Computed values

When monoclinic TaNb$_{2}$C$_{3}$ (C2/m) is calculated with r2SCAN, the nearest neighbours (Ta–C) is 2.22 Å and the nearest neighbours (Nb–C) is 2.24 Å.

We ran r2SCAN on a dilute Ir impurity in tetragonal Zr$_{5}$Te$_{4}$ (I4/m) (remark: it replaces Te) and found that its heat of solution at saturation is 1.83 eV and its change of volume is 0.9 Å³ per solute atom.

We ran r2SCAN with HSE06 band edges on V on W's site in WN2 (Fd-3m) (in equilibrium with the phases into which the crystal would decompose) and found that its formation energy with Fermi level at valence band top (charge +1) is 2.11 eV, its formation energy with Fermi level at valence band top (charge 0) is 2.05 eV and its formation energy with Fermi level at valence band top (charge -1) is 2.62 eV.

When orthorhombic Ba$_{3}$P$_{2}$O(0 1 0) surface (Pbam) (top layer Ba, then O) is calculated with r2SCAN+rVV10 (remark: The ionisation energy lies outside the usual range, so it may be wrong), the outer atoms move out from slab middle (Ba) is -0.03 Å.

When rhombohedral BaCaRhGa (R3m) is calculated with r2SCAN+rVV10, the exfoliation energy is 40.2 meV/Å², the exfoliation energy is 160 meV/atom, the exfoliation energy from a better stacking is 40.7 meV/Å², the layer states at Fermi level is 0.81 per eV per atom and the layer step in vacuum level is 0.20 eV.

When a neutral Zr vacancy in ZrMoSi (Pnma) (Zr-rich) is calculated with r2SCAN, the change of net moment is 0.0 μB.

When C incorporated on the O sublattice in orthorhombic CsCdP$_{3}$O$_{9}$ (Pnma) (crystallographic site 4c, frac. coords. [0.29, 0.25, 0.32]) is calculated with r2SCAN with HSE06 band edges, the zero phonon line (electron capture at charge 0) is 3.54 eV, the relaxation energy (electron capture at charge 0) is 1.05 eV, the mean phonon energy (electron capture at charge 0) is 81 meV, the classical barrier to nonradiative capture (electron capture at charge 0) is 1.48 eV, the emission peak if radiative (electron capture at charge 0) is 2.49 eV and the emission width at 300 K (electron capture at charge 0) is 0.72 eV.

We ran HSE06 on a disordered solid solution of Cu$_{2}$Cd$_{0.75}$Mg$_{0.25}$SiSe$_{4}$ (Pmn2$_{1}$) and found that its calculated band gap with spin-orbit coupling is 1.67 eV and its calculated gap bowing is 0.08 eV.